DFT results

1. trigonal RuZr6Te2 (P31m, No. 157), Te_i^×, 27-atom simulation cell: HISS density of states within about 0.4 eV of the Fermi energy 0.512 states/eV per atom
2. orthorhombic ZrHfS (Imm2, No. 44): r2SCAN (remark: doubtful: the average over energy may be far from the value at the Fermi level itself, and can even change the other way) density of states within about 0.4 eV of the Fermi energy 0.453 states/eV per atom
3. cubic NiWTi2 (Fm-3m, No. 225), Ni_W^×, 32-atom simulation cell: HSE06 density of states within about 0.4 eV of the Fermi energy 0.529 states/eV per atom
4. HfZrNi2Ge4 (P4mm): LDA density of states within about 0.4 eV of the Fermi energy 0.628 states/eV per atom